Calculated properties

According to r²SCAN+rVV10 shifted to the HSE06 gap, K3Cu3Ta2S8 in C2/c has a zero-frequency electronic refractive index of 2.22, a high-frequency relative permittivity of 4.94, a n(589 nm) of 2.35, a long-wavelength refractive-index anisotropy of 0.194, a Δn(589 nm) of 0.234 and an Abbe number (ν_d) of 12.
According to r²SCAN shifted to the HSE06 gap, Ca2LaGeS4Cl3 in Cmc21 has a zero-frequency electronic refractive index of 2.14, a high-frequency relative permittivity of 4.60, a n(589 nm) of 2.22, a long-wavelength refractive-index anisotropy of 0.042, a Δn(589 nm) of 0.052 and an Abbe number (ν_d) of 20.
According to r²SCAN+rVV10 shifted to the HSE06 gap, C9H11N3O2 in Cc has a zero-frequency electronic refractive index of 1.79, a high-frequency relative permittivity of 3.20, a n(589 nm) of 1.85, a long-wavelength refractive-index anisotropy of 0.386, a Δn(589 nm) of 0.450 and an Abbe number (ν_d) of 16.
According to r²SCAN+rVV10 shifted to the HSE06 gap, C9H8O2S in P21 has a zero-frequency electronic refractive index of 1.80, a high-frequency relative permittivity of 3.25, a n(589 nm) of 1.86, a long-wavelength refractive-index anisotropy of 0.104, a Δn(589 nm) of 0.124 and an Abbe number (ν_d) of 19.
According to r²SCAN shifted to the HSE06 gap, Ge3O4 in P4_2/mbc has a zero-frequency electronic refractive index of 2.14, a high-frequency relative permittivity of 4.58, a n(589 nm) of 2.23, a long-wavelength refractive-index anisotropy of 0.052, a Δn(589 nm) of 0.065 and an Abbe number (ν_d) of 17.
According to r²SCAN shifted to the HSE06 gap, LaTaRh2Sb2 in Pmn2_1 has a zero-frequency electronic refractive index of 4.12, a high-frequency relative permittivity of 17.0, a n(589 nm) of 4.83, a long-wavelength refractive-index anisotropy of 0.121, a Δn(589 nm) of 0.391 and an optical absorption edge at 1 μm⁻¹ (direct transitions only) of 1.24 eV.
At the r²SCAN shifted to the HSE06 gap level, CsSi (cesium monosilicide) in I4_1/acd shows a zero-frequency electronic refractive index of 2.64, a high-frequency relative permittivity of 6.99, a n(589 nm) of 3.31, a long-wavelength refractive-index anisotropy of 0.035, a Δn(589 nm) of 0.235 and an optical absorption edge at 1 μm⁻¹ (direct transitions only) of 1.86 eV.
According to r²SCAN shifted to the HSE06 gap, Ag2MgCr2O8 in Amm2 has a zero-frequency electronic refractive index of 2.32, a high-frequency relative permittivity of 5.37, a n(589 nm) of 2.57, a long-wavelength refractive-index anisotropy of 0.182, a Δn(589 nm) of 0.279 and an optical absorption edge at 1 μm⁻¹ (direct transitions only) of 2.52 eV.
According to r²SCAN+rVV10 shifted to the HSE06 gap, YCmCl6 in C2 has a zero-frequency electronic refractive index of 1.74, a high-frequency relative permittivity of 3.01, a n(589 nm) of 1.76, a long-wavelength refractive-index anisotropy of 0.037, a Δn(589 nm) of 0.040 and an Abbe number (ν_d) of 40.
At the r²SCAN+U shifted to the HSE06 gap level, CaNiF5 in C2/c shows a zero-frequency electronic refractive index of 1.55, a high-frequency relative permittivity of 2.41, a n(589 nm) of 1.58, a long-wavelength refractive-index anisotropy of 0.109, a Δn(589 nm) of 0.119 and an Abbe number (ν_d) of 28.
According to r²SCAN+rVV10 shifted to the HSE06 gap, C12H15NO4S in P-1 has a zero-frequency electronic refractive index of 1.68, a high-frequency relative permittivity of 2.81, a n(589 nm) of 1.71, a long-wavelength refractive-index anisotropy of 0.205, a Δn(589 nm) of 0.235 and an Abbe number (ν_d) of 26.
At the r²SCAN+rVV10 shifted to the HSE06 gap level, Cs2Bi2SnS6 in C2/m shows a zero-frequency electronic refractive index of 2.59, a high-frequency relative permittivity of 6.69, a n(589 nm) of 2.85, a long-wavelength refractive-index anisotropy of 0.235, a Δn(589 nm) of 0.364 and an optical absorption edge at 1 μm⁻¹ (direct transitions only) of 2.33 eV.
At the r²SCAN shifted to the HSE06 gap level, Rb3K3ZnF8 in R-3m shows a zero-frequency electronic refractive index of 1.40, a high-frequency relative permittivity of 1.95, a n(589 nm) of 1.40, a long-wavelength refractive-index anisotropy of 0.000, a Δn(589 nm) of 0.001 and an Abbe number (ν_d) of 95.
At the r²SCAN+U shifted to the HSE06 gap level, FeMoO4 (iron(II) molybdate) in C2 shows a zero-frequency electronic refractive index of 2.35, a high-frequency relative permittivity of 5.55, a n(589 nm) of 2.66, a long-wavelength refractive-index anisotropy of 0.189, a Δn(589 nm) of 0.642 and an optical absorption edge at 1 μm⁻¹ (direct transitions only) of 1.59 eV.
At the r²SCAN shifted to the HSE06 gap level, Na2Ni2ZrS4 in P-1 shows a zero-frequency electronic refractive index of 3.44, a high-frequency relative permittivity of 11.8, a n(589 nm) of 3.11, a long-wavelength refractive-index anisotropy of 1.437, a Δn(589 nm) of 1.087 and an optical absorption edge at 1 μm⁻¹ (direct transitions only) of 0.87 eV.
At the r²SCAN shifted to the HSE06 gap level, Ba4Pd3ThO12 in R-3m shows a zero-frequency electronic refractive index of 2.30, a high-frequency relative permittivity of 5.30, a n(589 nm) of 2.41, a long-wavelength refractive-index anisotropy of 0.138, a Δn(589 nm) of 0.164 and an Abbe number (ν_d) of 15.
According to r²SCAN shifted to the HSE06 gap, RbY(SeO3)Cl2 in P-1 has a zero-frequency electronic refractive index of 1.65, a high-frequency relative permittivity of 2.74, a n(589 nm) of 1.68, a long-wavelength refractive-index anisotropy of 0.053, a Δn(589 nm) of 0.057 and an Abbe number (ν_d) of 43.
According to r²SCAN shifted to the HSE06 gap, Cs2EuP4O12 in I-4 has a zero-frequency electronic refractive index of 1.56, a high-frequency relative permittivity of 2.42, a n(589 nm) of 1.57, a long-wavelength refractive-index anisotropy of 0.014, a Δn(589 nm) of 0.014 and an Abbe number (ν_d) of 62.
At the r²SCAN+rVV10 shifted to the HSE06 gap level, Au3TaSe4 in P-43m shows a zero-frequency electronic refractive index of 2.82, a high-frequency relative permittivity of 7.93, a n(589 nm) of 3.21, an optical absorption edge at 1 μm⁻¹ (direct transitions only) of 1.78 eV, a theoretical E_onset − E_g of 0.49 eV and an optical absorption edge at 10 μm⁻¹ (direct transitions only) of 2.68 eV.
At the r²SCAN+U shifted to the HSE06 gap level, BiCoO(AsO4) in P-1 shows a zero-frequency electronic refractive index of 2.04, a high-frequency relative permittivity of 4.16, a n(589 nm) of 2.09, a long-wavelength refractive-index anisotropy of 0.050, a Δn(589 nm) of 0.054 and an Abbe number (ν_d) of 26.
According to r²SCAN+U+rVV10 shifted to the HSE06 gap, TiBrCl in Pmn21 has a zero-frequency electronic refractive index of 1.93, a high-frequency relative permittivity of 3.72, a n(589 nm) of 2.00, a long-wavelength refractive-index anisotropy of 0.115, a Δn(589 nm) of 0.179 and an optical absorption edge at 1 μm⁻¹ (direct transitions only) of 2.77 eV.
At the r²SCAN+rVV10 shifted to the HSE06 gap level, NH4CsI2 in I41/amd shows a zero-frequency electronic refractive index of 1.71, a high-frequency relative permittivity of 2.93, a n(589 nm) of 1.75, a long-wavelength refractive-index anisotropy of 0.013, a Δn(589 nm) of 0.013 and an Abbe number (ν_d) of 26.
At the r²SCAN shifted to the HSE06 gap + SOC level, Bi4As2S3 in P-3m1 shows a zero-frequency electronic refractive index of 6.57, a high-frequency relative permittivity of 43.2, a n(589 nm) of 5.01, a long-wavelength refractive-index anisotropy of 1.464, a Δn(589 nm) of 0.554 and an optical absorption edge at 1 μm⁻¹ (direct transitions only) of 0.37 eV.
At the r²SCAN shifted to the HSE06 gap level, Cs3(BH4)(B12H12) in P23 shows a zero-frequency electronic refractive index of 1.61, a high-frequency relative permittivity of 2.60, a n(589 nm) of 1.64, an Abbe number (ν_d) of 41, an optical absorption edge at 1 μm⁻¹ (direct transitions only) of 6.76 eV and a theoretical E_onset − E_g of 0.60 eV.